Computed values

CaH6Y2 in Immm
functional: r2SCANh
magnetic moment per atom: 0.00 μB/atom

B2CoCuO5 in P-1
functional: r2SCAN+U
crystal density: 4.16 g cm⁻³
energy relative to the most stable decomposition products: 65 meV/atom

F7ScZr in Cmcm
functional: HSE06 hybrid DFT
theoretical band gap: 7.82 eV

AuO6SbZn2 in P2/m
functional: PET-MAD, harmonic, on a structure that the potential relaxed and DFT didn't
lowest zone-center optical phonon frequency (MLIP, imaginary shown as negative): 65 cm⁻¹
ω_max(Γ) (MLIP, no LO-TO splitting): 694 cm⁻¹
lowest vibrational wavenumber among modes that double the unit cell (machine-learned force field, negative when imaginary): 17 cm⁻¹
frequency of the most unstable phonon mode with a machine-learned interatomic potential (negative, or 0 if all modes are stable): 0 cm⁻¹
MLIP maximum phonon frequency: 707 cm⁻¹
MLIP-predicted mean phonon wavenumber: 351 cm⁻¹

lithium niobate-type magnesium titanium trioxide
functional: AFQMC on cohesion (with the RPA's size correction)
AFQMC cohesive energy: 6.08 eV/atom
relative correlation contribution to the cohesive energy: 38 %

CoRu2Y2 in Cmce, double counting: fixed, bands: r2scan, kelvin: 600
functional: r2SCAN+DMFT at 600 K with a fixed double counting, paramagnetic
band gap of the paramagnetic state from DMFT: 0.0 eV
maximum persistent local magnetic moment along one axis in the paramagnetic state (DMFT): 0.70 Bohr magnetons
largest equal-time local moment ⟨m_z²⟩^(1/2) from dynamical mean-field theory (DMFT): 1.55 Bohr magnetons

Cu3Mo in Fm-3m
functional: r2SCAN meta-GGA
heat of formation: 0.36 eV/atom

Al2Ge in P4/nmm
functional: r2SCAN meta-GGA
heat of formation: 0.18 eV/atom